near-interface oxygen vacancy in a-La2O3/a-HfO2, a-HfO2 side, 5.2 Å from interface 2, site with 3 Hf nearest neighbors
functional: DFT-HSE06
remark: one site in one model
net spin moment (charge state +2): 0.00 μB
shortest distance across the vacancy, Hf-Hf (charge state +2): 3.71 Å

vacant N site near the boundary between HfO2 and GaN(0001), GaN (0001) Ga-face against HfO2, interface 1, 1.5 Å into GaN, site bonded to 4 Ga
functional: DFT-HSE06
remark: one site in one model; the defect moves or rebonds away from this site
net spin moment (charge state +1): 0.00 μB
shortest distance across the vacancy, Ga-Ga (charge state +1): 3.23 Å

O vacancy with 2 N in place of 2 O beside it near the interface of amorphous Al2O3 on bixbyite In2O3(001), depth into In2O3 (bixbyite) from interface 1: 0.0 Å
functional: DFT-HSE06
remark: one site in one model; involves a charge at which two N have bonded as N2 or its anion
net spin moment (charge state +6): 0.00 μB

Si dangling bond (backed by three Si) with B in place of the Si near the interface of SiO2 on Si0.75Ge0.25(001) strained to Si, in the Si0.75Ge0.25, 0.8 Å away from interface 2
functional: DFT-HSE06
remark: one site in one model
net spin moment (charge state 0): 0.00 μB
length of the B atom's shortest bond, to Si (charge state 0): 2.049 Å
intrinsic atomic orbital (IAO) charge of the B atom (charge state 0): -0.40 e

Sb on Si's site near the interface of Si4O5N2 on Si(001), 1.2 Å into the amorphous Si4O5N2 from interface 2, at a site bonded to 1 N + 3 O
functional: DFT-HSE06
remark: one site in one model
net spin moment (charge state -1): 0.00 μB
length of the Sb atom's shortest bond, to O (charge state -1): 1.934 Å
intrinsic atomic orbital (IAO) charge of the Sb atom (charge state -1): 1.48 e

Si dangling bond (backed by two Si and one O) with added F near the interface of Al-doped HfO2/SiO2 on Si(001), depth 0.5 Å in the Si, lower (001) face against SiO2, interface 4
functional: DFT-HSE06
remark: one site in one model
net spin moment (charge state 0): 0.00 μB
length of the F atom's shortest bond, to Si (charge state 0): 1.597 Å
intrinsic atomic orbital (IAO) charge of the F atom (charge state 0): -0.54 e

As vacancy near the pseudomorphic In0.5Al0.5As/In0.5Ga0.5As(001) interface, 2.2 Å into In0.5Al0.5As from interface no. 1, site having 2 Al and 2 In atoms as bonding partners
functional: DFT-HSE06
remark: one site in one model
net spin moment (charge state +3): 0.00 μB
shortest distance across the vacancy, In-In (charge state +3): 5.00 Å

a Si dangling bond (backed by two Si and one O) with B in place of the Si near the interface of SiO2 on Si(001), 1.3 Å into the Si from interface 1
functional: DFT-HSE06
remark: one site in one model
net spin moment (charge state 0): 0.00 μB
length of the B atom's shortest bond, to O (charge state 0): 1.344 Å
intrinsic atomic orbital (IAO) charge of the B atom (charge state 0): 0.04 e